First-principles data

| Crystal | Case | Method | Remark | Result |
|---|---|---|---|---|
| freestanding (001)-oriented monoclinic HfO2 (P21/c) thin film with a thickness of 6 cation layers | 2×1 cell, bare, doped with 1 Ta for Hf and 1 N for O per 53 Å² cell, dopants in the outermost cation layer | one-shot HSE06 on r2SCAN+rVV10 orbitals and geometries | not checked against measurements | energy of solution with monoclinic TaON as reactant and monoclinic HfO2 as product -0.100 eV per Ta |
| unsupported (101) thin film of I41/amd anatase TiO2 with a thickness of 6 metal-atom layers | 2×1 cell, bare, doped with 1 Ta for Ti and 1 N for O per 39 Å² cell, dopants in the outermost cation layer | LDA on r2SCAN+rVV10 geometries | not checked against measurements | solution energy (taking up monoclinic TaON and giving off rutile TiO2) 0.280 eV per Ta; doping-induced change in the vacuum level difference (dopant-side surface minus opposite surface) -0.07 eV |